DFT results

| crystal | space group | case | functional | remark | result |
|---|---|---|---|---|---|
| 4H-CSi | - | pair made of a boron atom occupying a silicon lattice site and a boron atom occupying a silicon lattice site, 4H polytype, charge -1, spin 1/2, on the hexagonal site of Si and the hexagonal site of Si, about C1 symmetry, nucleus: C with 4 Si at 1.88 to 1.89 Å, 2.95 Å from the atom with the most spin | r2SCAN on HSE06 geometries | - | ∫(ρ↑ − ρ↓) dV over the atom's Voronoi cell 0.034 electrons |
| diamond cubic Si | Fd-3m | substitutional technetium, charge 0, spin 1/2, about D2d symmetry, nucleus: Si with 4 Si at 2.35 to 2.36 Å, 3.87 Å from the atom with the most spin, mean of 8 alike | DFT-HSE06 | - | ∫(ρ↑ − ρ↓) dV over the atom's Voronoi cell 0.002 electrons; p-orbital spin population in the atom's PAW sphere 0.002 electrons |
| beta-N4Si3 | P6_3/m | pair made of a boron atom occupying a silicon lattice site and a phosphorus atom occupying a silicon lattice site, charge -1, spin 1/2, about C1 symmetry, nucleus: Si with 4 N at 1.75 to 1.79 Å, 2.52 Å from the atom with the most spin | PBEsol on HSE06 geometries | this charge is never the stable one | ∫(ρ↑ − ρ↓) dV over the atom's Voronoi cell 0.126 electrons |
| monoclinic HfO2 | - | pair made of a lanthanum atom occupying a hafnium lattice site and interstitial hydrogen, charge -1, spin 1/2, about C1 symmetry, nucleus: Hf with 7 O at 2.05 to 2.26 Å, 3.46 Å from the atom with the most spin | DFT-HSE06 | this charge is never the stable one | ∫(ρ↑ − ρ↓) dV over the atom's Voronoi cell 0.016 electrons; atomic d spin population ρd (PAW sphere) 0.016 electrons |
| alpha-quartz SiO2 | P3221 | vacancy of O next to a vacancy of Si, charge -1, spin 1/2, about C1 symmetry, nucleus: Si with 4 O at 1.60 to 1.65 Å, 3.74 Å from the atom with the most spin | DD-PBE0 on HSE06 geometries | - | ∫(ρ↑ − ρ↓) dV over the atom's Voronoi cell 0.005 electrons |